DFT results

## CuPt6Hf (P4/mmm)
r²SCAN results
average volume of hafnium atoms by Bader partitioning: 11.1 Å3
average volume of platinum atoms by Bader partitioning: 16.8 Å3
average volume of copper atoms by Bader partitioning: 10.3 Å3

## GaCo6Ti5 (Immm)
r²SCAN results
average volume of titanium atoms by Bader partitioning: 9.6 Å3
average volume of cobalt atoms by Bader partitioning: 15.7 Å3
average volume of gallium atoms by Bader partitioning: 14.2 Å3

## InAg3Ba2Ge4 (P-4m2)
r²SCAN results
average volume of barium atoms by Bader partitioning: 26.4 Å3
average volume of silver atoms by Bader partitioning: 22.3 Å3
average volume of indium atoms by Bader partitioning: 23.0 Å3
average volume of germanium atoms by Bader partitioning: 23.7 Å3

## Sc4As3S (Cmmm)
r²SCAN results
average volume of scandium atoms by Bader partitioning: 11.0 Å3
average volume of arsenic atoms by Bader partitioning: 29.4 Å3
average volume of sulfur atoms by Bader partitioning: 26.5 Å3

## YbCd4O10B3 (Cm)
r²SCAN results
average volume of ytterbium atoms by Bader partitioning: 12.5 Å3
average volume of cadmium atoms by Bader partitioning: 14.2 Å3
average volume of boron atoms by Bader partitioning: 1.5 Å3
average volume of oxygen atoms by Bader partitioning: 13.8 Å3

## Sr2RhIr3Ga4 (P-4m2)
r²SCAN results
average volume of strontium atoms by Bader partitioning: 17.3 Å3
average volume of rhodium atoms by Bader partitioning: 20.4 Å3
average volume of iridium atoms by Bader partitioning: 25.8 Å3
average volume of gallium atoms by Bader partitioning: 14.4 Å3

## IrNi4Co5 (P1)
r²SCAN results
average volume of cobalt atoms by Bader partitioning: 10.3 Å3
average volume of nickel atoms by Bader partitioning: 10.7 Å3
average volume of iridium atoms by Bader partitioning: 16.2 Å3

## Ag3CuF6 (P21/c)
r2SCAN+U results
average volume of silver atoms by Bader partitioning: 17.0 Å3
average volume of copper atoms by Bader partitioning: 8.6 Å3
average volume of fluorine atoms by Bader partitioning: 12.4 Å3

## C16H11NO (P-1)
r2SCAN+rVV10 results
average volume of carbon atoms by Bader partitioning: 12.0 Å3
average volume of hydrogen atoms by Bader partitioning: 6.0 Å3
average volume of oxygen atoms by Bader partitioning: 16.1 Å3
average volume of nitrogen atoms by Bader partitioning: 14.7 Å3

## Nb4Fe2N (Fd-3m)
r²SCAN results
average volume of niobium atoms by Bader partitioning: 15.2 Å3
average volume of iron atoms by Bader partitioning: 14.5 Å3
average volume of nitrogen atoms by Bader partitioning: 10.2 Å3

## Ga3Cu2Hf2 (C2/m)
r²SCAN results
average volume of hafnium atoms by Bader partitioning: 15.4 Å3
average volume of copper atoms by Bader partitioning: 14.4 Å3
average volume of gallium atoms by Bader partitioning: 16.9 Å3

## rubidium tin trichloride (Pnma)
r2SCAN+rVV10 results
average volume of rubidium atoms by Bader partitioning: 27.4 Å3
average volume of tin atoms by Bader partitioning: 22.1 Å3
average volume of chlorine atoms by Bader partitioning: 31.8 Å3